PBE0@PBE run on Au2AsPO8 [C2] finished: calculated lowest direct band-gap energy E_dir = 4.261 eV